scalar-relativistic MP2 predicts that the oxygen–sodium neutral-atom pair in isolation (lowest potential curve found, separated-atom asymptote set to zero) (remark: not checked against measurements) has an interaction energy (1.4 Å apart) of 1.401 eV, an interaction energy (1.5 Å apart) of -0.353 eV and an interaction energy (1.6 Å apart) of -1.417 eV.

scalar-relativistic CCSD(T) gives the helium–boron neutral-atom pair in isolation (lowest potential curve found, separated-atom asymptote set to zero) (remark: not checked against measurements) an interaction energy (1.2 Å apart) of 2.277 eV, an interaction energy (1.3 Å apart) of 1.805 eV, an interaction energy (1.4 Å apart) of 1.434 eV, an interaction energy (1.5 Å apart) of 1.129 eV, an interaction energy (1.6 Å apart) of 0.877 eV and an interaction energy (1.8 Å apart) of 0.507 eV.

scalar-relativistic MP2 predicts that the aluminum–krypton neutral-atom pair in isolation (lowest potential curve found, separated-atom asymptote set to zero) (remark: not checked against measurements) has an interaction energy (2 Å apart) of 2.960 eV, an interaction energy (2.2 Å apart) of 1.597 eV, an interaction energy (2.4 Å apart) of 0.874 eV, an interaction energy (2.6 Å apart) of 0.471 eV, an interaction energy (2.8 Å apart) of 0.240 eV and an interaction energy (3 Å apart) of 0.109 eV.

scalar-relativistic Hartree-Fock predicts that the fluorine–tantalum neutral-atom pair in isolation (lowest potential curve found, separated-atom asymptote set to zero) (remark: not checked against measurements; lacks spin-orbit coupling, which matters here) has an interaction energy (1.4 Å apart) of 2.658 eV and an interaction energy (1.5 Å apart) of -0.885 eV.

scalar-relativistic r2SCAN gives the potassium–scandium neutral-atom pair in isolation (lowest potential curve found, separated-atom asymptote set to zero) (remark: not checked against measurements) an interaction energy (1.8 Å apart) of 5.112 eV, an interaction energy (2 Å apart) of 2.498 eV, an interaction energy (2.2 Å apart) of 1.201 eV, an interaction energy (2.4 Å apart) of 0.495 eV, an interaction energy (2.6 Å apart) of 0.069 eV and an interaction energy (2.8 Å apart) of -0.187 eV.

scalar-relativistic ωB97M-V gives the zirconium–barium neutral-atom pair in isolation (lowest potential curve found, separated-atom asymptote set to zero) (remark: not checked against measurements) an interaction energy (1.4 Å apart) of 59.20 eV, an interaction energy (1.5 Å apart) of 39.97 eV, an interaction energy (1.6 Å apart) of 26.94 eV, an interaction energy (1.8 Å apart) of 11.90 eV, an interaction energy (2 Å apart) of 4.621 eV and an interaction energy (2.2 Å apart) of 1.345 eV.

scalar-relativistic LDA predicts that the manganese–niobium neutral-atom pair in isolation (lowest potential curve found, separated-atom asymptote set to zero) (remark: not checked against measurements) has an interaction energy (1.2 Å apart) of 25.03 eV, an interaction energy (1.3 Å apart) of 10.75 eV, an interaction energy (1.4 Å apart) of 2.465 eV, an interaction energy (1.5 Å apart) of -2.064 eV, an interaction energy (1.6 Å apart) of -4.287 eV and an interaction energy (1.8 Å apart) of -5.206 eV.

scalar-relativistic ωB97M-V gives the neon–selenium neutral-atom pair in isolation (lowest potential curve found, separated-atom asymptote set to zero) (remark: not checked against measurements) an interaction energy (0.45 Å apart) of 939.0 eV, an interaction energy (0.5 Å apart) of 696.6 eV, an interaction energy (0.6 Å apart) of 408.7 eV, an interaction energy (0.7 Å apart) of 244.3 eV, an interaction energy (0.8 Å apart) of 144.3 eV and an interaction energy (0.9 Å apart) of 85.71 eV.